With r²SCAN, we obtain for C6ClLa2N6O6Rb in P63/m, hexagonal a magnitude of the O quadrupole coupling constant of 7.23 MHz, a max. NQR freq. (O) of 1.96 MHz, a Vzz at the N nucleus of 5.21 ×10²¹ V/m², a nitrogen electric field gradient (EFG) asymmetry parameter of 0.95, a magnitude of the N quadrupole coupling constant of 2.58 MHz and a max. NQR freq. (N) of 2.54 MHz.
With r²SCAN, we obtain for BrH2LaS2 in P21/m, monoclinic a magnitude of the Br quadrupole coupling constant of 48.0 MHz and a max. NQR freq. (Br) of 26.6 MHz.
With r²SCAN, we obtain for Co2Zn in I4/mmm, tetragonal a magnitude of the Zn quadrupole coupling constant of 5.91 MHz and a max. NQR freq. (Zn) of 1.77 MHz.
Calculations on K7O24S6Ta in R-3, rhombohedral with r²SCAN yield a magnitude of the S quadrupole coupling constant of 10.5 MHz and a max. NQR freq. (S) of 5.26 MHz.
With r2SCAN+rVV10, we obtain for Cl4CsHgNa in P21/m, monoclinic a magnitude of the Na quadrupole coupling constant of 1.81 MHz and a max. NQR freq. (Na) of 0.941 MHz.
Calculations on HfTaC in P3m1 with r²SCAN yield a magnitude of the Ta quadrupole coupling constant of 308 MHz, a max. NQR freq. (Ta) of 66.1 MHz, a Vzz at the C nucleus of 0.07 ×10²¹ V/m² and a carbon electric field gradient (EFG) asymmetry parameter of 0.00.
Calculations on MoNi6Ta in Pmm2, orthorhombic with r²SCAN yield a magnitude of the Mo quadrupole coupling constant of 1.64 MHz and a max. NQR freq. (Mo) of 0.443 MHz.
With r²SCAN, we obtain for As4MgPt3Sr2 in P-4m2, tetragonal a magnitude of the Mg quadrupole coupling constant of 0.311 MHz and a max. NQR freq. (Mg) of 0.093 MHz.